Simulation summary

- FeO3Ti (space group R-3c): SOGGA (remark: not the ground state) theoretical bandgap energy 0.00 eV
- tungsten diselenide (space group R-3m): LDA density of states within about 0.2 eV of the Fermi energy 0.404 states/eV per atom
- AlFeRh2 (space group P4/mmm): WC total magnetic moment per atom 1.04 μB per atom
- Ru2Sn3Pb (space group Fmm2): GGA-PBEsol average volume per atom 19.7 A^3/atom
- ordered LaPd2Ga0.5Al1.5 (space group P-4m2), uniaxial strain ε = -1.2% along [001]: r²SCAN mean lateral strain ε_lat 0.539 %
- chromium monocarbide (space group I4_1/amd): PBEsol+DMFT maximum long-time d-shell magnetic moment in the paramagnetic phase 0.508 μB, max. instantaneous d moment 1.934 μB, QP mass enhancement 1.521
- FeMn4Ni4Ru3Sn4 (space group P-43m): BEEF-vdW total magnetic moment per atom 1.19 μB per atom
- C6H6Cl2N2O (space group P-1): DD-RSH-CAM theoretical minimum direct energy gap 6.040 eV
- Co3Rh (space group P-6m2), uniaxial strain ε = +1% along [0001]: GGA-PBEsol theoretical bandgap energy 0.00 eV
- iridium tetrafluoride (space group Fdd2): HSE06 total magnetic moment per atom 0.20 μB per atom
- alpha-N (space group Pa-3), started as Pa-3: rev-vdW-DF2 (remark: doubtful: two programs disagree under rev-vdW-DF2) average volume per atom 21.4 A^3/atom
- Au2Lu (space group P6/mmm), +3.6% strain along [0001], no Poisson relaxation: r²SCAN (remark: without LO-TO splitting) maximum zone-center phonon frequency (no LO-TO splitting) 152 cm⁻¹
- AuK3Na2O2Te (space group P-4m2), biaxially strained by +2% in the (001) plane, cell otherwise fixed: r2SCAN+D4 me* 1.03 m_e
- Ag2GeNiSe4 (space group I-4), spin-restricted: HSE06 theoretical bandgap energy 0.00 eV
- Ga4Al2N5P (space group Cm), at 6 GPa: GGA-PBEsol theoretical bandgap energy 0.00 eV
- Ca2Ga2O5 (space group Ima2), +2.4% strain along [010], no Poisson relaxation: HSEsol theoretical bandgap energy 3.58 eV
- TiGa7 (space group Fm-3m), -1% biaxial strain in the (001) plane: PBEsol+SOC average volume per atom 16.3 A^3/atom
- BaCaAu2As2 (space group P-3m1): r²SCAN formation energy per atom -1.05 eV atom⁻¹
- AuRhSnTi (space group F-43m), fixed TiRhCuSn cell: LAK density of states within about 0.2 eV of the Fermi energy 0.629 states/eV per atom, Fermi velocity averaged over the Fermi surface 3.468 10⁵ m/s
- alpha-niobium dioxide, (001) in-plane biaxial strain of +1%: DSH theoretical minimum direct energy gap 1.699 eV
- Ag2AlGaSe4 (space group I-4): GGA-PBEsol harmonic mean of the directional hole effective masses 0.221 m_e
- Rb2TeO4 (space group I4/mmm): SevenNet-0 (machine-learned potential) lowest optical phonon frequency at Γ (imaginary shown as negative) 87.81 cm⁻¹
- CaH2 (space group P42/mnm): r2SCAN+D3(BJ) median ħω of optical transitions 7.098 eV, energy difference ΔE with respect to the P63/mmc phase 86.57 meV/atom
- double perovskite GeLa2MgO6, (0001) in-plane biaxial strain of -3%: GGA-PBEsol half-trace of the in-plane stress tensor (compression negative) -11.26 GPa